Calculations on YZr6Sn4 (R-3m) with DFT-r2SCAN yield an abs. cross section per particle volume (small sphere in water, 400–700 nm) of 16 μm²/μm³ and an abs. cross section per particle volume (small sphere in water, 700–1350 nm) of 6.7 μm²/μm³.
With DFT-r2SCAN, we obtain for Zr2VZn (P4/mmm) an abs. cross section per particle volume (small sphere in water, 400–700 nm) of 12 μm²/μm³ and an abs. cross section per particle volume (small sphere in water, 700–1350 nm) of 5.4 μm²/μm³.
With DFT-r2SCAN, we obtain for RbCd2F6 (P-31m) an abs. cross section per particle volume (small sphere in water, 400–700 nm) of 12 μm²/μm³ and an abs. cross section per particle volume (small sphere in water, 700–1350 nm) of 11 μm²/μm³.
With DFT-r2SCAN, we obtain for BaC8 (P6/mmm) an abs. cross section per particle volume (small sphere in water, 400–700 nm) of 59 μm²/μm³ and an abs. cross section per particle volume (small sphere in water, 700–1350 nm) of 6.2 μm²/μm³.
Calculations on ZrIrZn (Cmcm) with DFT-r2SCAN yield an abs. cross section per particle volume (small sphere in water, 400–700 nm) of 14 μm²/μm³ and an abs. cross section per particle volume (small sphere in water, 700–1350 nm) of 6.7 μm²/μm³.
With DFT-r2SCAN, we obtain for ErAlGe (Cmcm) an abs. cross section per particle volume (small sphere in water, 400–700 nm) of 11 μm²/μm³ and an abs. cross section per particle volume (small sphere in water, 700–1350 nm) of 4.4 μm²/μm³.
Calculations on Pd3Ag2Sb2 (R-3m) with DFT-r2SCAN yield an abs. cross section per particle volume (small sphere in water, 400–700 nm) of 19 μm²/μm³ and an abs. cross section per particle volume (small sphere in water, 700–1350 nm) of 4.4 μm²/μm³.
Calculations on BaLaAgSi3 (Fmmm) with DFT-r2SCAN yield an abs. cross section per particle volume (small sphere in water, 400–700 nm) of 12 μm²/μm³ and an abs. cross section per particle volume (small sphere in water, 700–1350 nm) of 6.5 μm²/μm³.
With DFT-r2SCAN, we obtain for Sr2Ag5Zn12 (R-3m) an abs. cross section per particle volume (small sphere in water, 400–700 nm) of 17 μm²/μm³ and an abs. cross section per particle volume (small sphere in water, 700–1350 nm) of 2.4 μm²/μm³.
With DFT-r2SCAN, we obtain for CaIr2GaAs (P4/nmm) an abs. cross section per particle volume (small sphere in water, 400–700 nm) of 18 μm²/μm³ and an abs. cross section per particle volume (small sphere in water, 700–1350 nm) of 6.5 μm²/μm³.
Calculations on Zr2Ru5B2Sb (P4/mbm) with DFT-r2SCAN yield an abs. cross section per particle volume (small sphere in water, 400–700 nm) of 7.5 μm²/μm³ and an abs. cross section per particle volume (small sphere in water, 700–1350 nm) of 2.7 μm²/μm³.
With DFT-r2SCAN, we obtain for Hf8MnCo2 (C2/m) an abs. cross section per particle volume (small sphere in water, 400–700 nm) of 10 μm²/μm³ and an abs. cross section per particle volume (small sphere in water, 700–1350 nm) of 3.9 μm²/μm³.
With DFT-r2SCAN, we obtain for Rh4PdIn5 (P4/mmm) an abs. cross section per particle volume (small sphere in water, 400–700 nm) of 21 μm²/μm³ and an abs. cross section per particle volume (small sphere in water, 700–1350 nm) of 7.6 μm²/μm³.
With DFT-r2SCAN, we obtain for Hf3Zr7Ga3Sb3 (P-62m) an abs. cross section per particle volume (small sphere in water, 400–700 nm) of 15 μm²/μm³ and an abs. cross section per particle volume (small sphere in water, 700–1350 nm) of 4.7 μm²/μm³.
Calculations on La3Pd7Ag2 (R-3m) with DFT-r2SCAN yield an abs. cross section per particle volume (small sphere in water, 400–700 nm) of 15 μm²/μm³ and an abs. cross section per particle volume (small sphere in water, 700–1350 nm) of 5.0 μm²/μm³.
With DFT-r2SCAN, we obtain for Sr2Cu4Ga3Ge (P-4m2) an abs. cross section per particle volume (small sphere in water, 400–700 nm) of 28 μm²/μm³ and an abs. cross section per particle volume (small sphere in water, 700–1350 nm) of 4.0 μm²/μm³.